Calculated properties

| Crystal | Symmetry | Method | Remark | Directionally averaged resistivity–mean free path product [10⁻¹⁶ Ω m²] |
|---|---|---|---|---|
| Si2GeC | Cm | DFT (r2SCAN) | doubtful | 10.36 |